Calculated properties

evGW0@r2SCAN predicts that monoclinic In3P2Sb (No. 8) has a calculated band gap of 0.46 eV.
r2SCAN+rVV10+SOC gives an ultrathin sheet of monoclinic Hf2S10SnTi2 (No. 12) (2L) a calculated band gap of 0.86 eV.
HSE06 predicts that hexagonal AuScZn (No. 189) has a calculated band gap of 0.00 eV.
r2SCAN gives tetragonal Cl2F2Fr2Hg (No. 139) a calculated band gap of 2.73 eV.
LDA predicts that the (10-10) surface of K2AgNiBr6 (R-3) (6.3 Å film) (remark: doubtful: the gap is so narrow that the bands may be crossed or inverted) has a calculated band gap of 0.05 eV.
BEEF-vdW gives tetragonal Ir3Rh (No. 139) a calculated band gap of 0.00 eV.
r2SCAN-L gives tetragonal Al4GaPt (No. 123) a calculated band gap of 0.00 eV.
PBEsol gives an ultrathin sheet of InS2SiTe a calculated band gap of 1.52 eV.
PBEsol gives a (100) film of LaVO3 (about 8 Å thick, with Se for the outermost O) a calculated band gap of 0.00 eV.
HISS gives the (100) facet of orthorhombic SbSc2Se (No. 62) (16.9 Å thick) a calculated band gap of 0.00 eV.
HISS predicts that the (11-20) facet of trigonal Ge2Pt2Zn (No. 164) (8.6 Å thick) has a calculated band gap of 0.00 eV.
HSE06 predicts that a (101) film of CrAl4 (about 12 Å thick ({215} on the underlying tetragonal axes)) has a calculated band gap of 0.00 eV.
HSE06 predicts that the (100) facet of tetragonal NbO5V (No. 129) (16.9 Å thick) has a calculated band gap of 3.07 eV.
r2SCAN predicts that tetragonal IrLaOSb (No. 129) has a calculated band gap of 0.00 eV.
HSE06 gives the (010) surface of Ti5WGe2Si2 (Cmmm) (6.5 Å film) a calculated band gap of 0.00 eV.
HSE06 gives a (10-10)-oriented film of AlMgZr (thickness: approx. 14 Å, indexing: ordered cell, substitution: Si for outermost Al) a calculated band gap of 0.00 eV.
N12-SX gives Hf3ZrPd2 (P4mm) a calculated band gap of 0.00 eV.
HSE06 gives the (001) facet of tetragonal HgSiTe4Tl2 (No. 121) (17.5 Å thick) a calculated band gap of 0.00 eV.
HSE06 predicts that the (010) facet of orthorhombic CoGa2 (No. 63) (12.6 Å thick) has a calculated band gap of 0.00 eV.
r2SCAN predicts that orthorhombic Ag3Ca2CuNi6 (No. 44) has a calculated band gap of 0.00 eV.
PBEsol predicts that the (100) facet of tetragonal RbSbSr (No. 129) (11.2 Å thick) has a calculated band gap of 0.88 eV.
HSE06 gives cubic AlIrMn2 (No. 216) a calculated band gap of 0.00 eV.
r2SCAN+rVV10 gives monoclinic Cd2MgO3 (No. 9) a calculated band gap of 1.00 eV.
LDA gives trigonal CHfNNb (No. 156) a calculated band gap of 0.00 eV.